Simulation summary

We ran LDA on r2SCAN+rVV10 geometries on the 180° domain wall on the (10-10) plane in wurtzite BeO (zigzag 180° wall with IDB* atomic structure, -2% biaxial strain ⊥ Ps) (remark: not checked against measurements) and found that its domain wall energy is 274.2 mJ/m² and its energy barrier for domain-wall motion by one step, per unit area is 611.8 mJ/m².